DFT results

DD-RSH-CAM gives rhombohedral KAgC2N2 in No. 166 (uniaxial strain ε = -3% along [1-100]) a calculated direct gap Eg,dir of 7.189 eV.
MS-B86bl gives β-USi2 (biaxially strained by +2% in the (10-10) plane) a magnetic moment per atom of 0.61 Bohr magnetons per atom.
r²SCAN gives Al2PAs in R3m a configurational energy (I-42d ordering taken as zero) of 5.197 meV atom⁻¹.
OFR2 gives cubic CdPd2Ag in No. 225 a formation energy of -0.26 eV per atom.
HSEsol gives orthorhombic TiHf2VO8 in No. 21 (at the lattice parameters of TiHf2NbO8) a magnetic moment per atom of 0.08 Bohr magnetons per atom.
r²SCAN gives monoclinic Y3La3Ta2O14 in No. 5 a formation energy of -3.73 eV per atom.
AM05 predicts that cubic MoPt3 in No. 221 (biaxially strained by -0.75% in the (001) plane) has an electronic density of states near the Fermi level (within about 0.2 eV) of 1.334 states/eV per atom, a mean magnitude of the group velocity on the Fermi surface of 2.889 10⁵ m/s, a spin polarization near EF of 3.58 %, a largest atomic spin magnetic moment of 0.864 μ_B, a total energy per atom referenced to zero strain of 1.751 meV atom⁻¹ and a direction-averaged in-plane stress σip (positive for tension) of -2.444 GPa.
GGA-PBEsol gives monoclinic SrCF in No. 12 (-4.5% (001) biaxial strain, out-of-plane dimension fixed) an electron band mass of 0.79 m_e.
r²SCAN gives monoclinic Ba2Au2Zn in No. 12 (biaxially strained by -0.8% in the (001) plane) an electronic density of states near the Fermi level (within about 0.2 eV) of 0.642 states/eV per atom, a total energy per atom referenced to zero strain of 0.435 meV atom⁻¹ and a direction-averaged in-plane stress σip (positive for tension) of -0.295 GPa.
r²SCAN predicts that monoclinic NiIrPt4Al8 in No. 10 has a bulk elastic modulus of 176 GPa.
GGA-PBEsol gives rhombohedral Ni5Sn in No. 155 (FM spin arrangement) an electronic density of states near the Fermi level (within about 0.4 eV) of 1.521 states/eV per atom, a spin polarization near EF of -3.55 % and a largest atomic spin magnetic moment of 0.058 μ_B.
BEEF-vdW predicts that HfTi2Fe3Rh3Ga3 in Imm2 (on the lattice of HfTi2Fe3Co3Ga3) has an electronic density of states near the Fermi level (within about 0.4 eV) of 0.231 states/eV per atom.